DFT results

Calculations on wurtzite-structure GaN with 33.3% of its cation sites occupied by Y ((0001) layer biaxially strained by +2%, one Ga₃₂Y₁₆N₄₈ quasirandom cell, no configurational averaging) with r2SCAN+rVV10 yield an effective CN of Ga of 3.9, a mean bond length of gallium atoms of 1.987 angstrom, an effective CN of Y of 4.1, a mean bond length of yttrium atoms of 2.253 angstrom, an effective CN of N of 3.6 and a mean bond length of nitrogen atoms of 2.038 angstrom.
Calculations on wurtzite-structure Al₀.₇₅Sc₀.₂₅N with 50% of its cation sites occupied by Ga (unstressed, disorder represented by a single Ga₂₄Sc₁₂Al₁₂N₄₈ quasirandom cell) with r2SCAN+rVV10 yield an effective CN of Ga of 4.0, a mean bond length of gallium atoms of 1.955 angstrom, an effective CN of Al of 4.0, a mean bond length of aluminum atoms of 1.901 angstrom, an effective CN of Sc of 4.0 and a mean bond length of scandium atoms of 2.074 angstrom.
Calculations on In-doped rocksalt Ga₀.₇₅Sc₀.₂₅N with 8.33% of the cation sites substituted (unstressed, disorder represented by a single Ga₃₂Sc₁₂In₄N₄₈ quasirandom cell) with r2SCAN+rVV10 yield an effective CN of Ga of 5.9, a mean bond length of gallium atoms of 2.134 angstrom, an effective CN of Sc of 5.9, a mean bond length of scandium atoms of 2.202 angstrom, an effective CN of In of 5.9 and a mean bond length of indium atoms of 2.235 angstrom.
Calculations on zinc blende GaN with Ca on 25% of the cation sites and Hf on 25% of the cation sites (stress-free, one quasi-random Ga24Ca12Hf12N48 cell) with r2SCAN+rVV10 yield an effective CN of Ga of 3.8, a mean bond length of gallium atoms of 1.975 angstrom, an effective CN of Hf of 3.9, a mean bond length of hafnium atoms of 2.049 angstrom, an effective CN of Ca of 3.9 and a mean bond length of calcium atoms of 2.293 angstrom.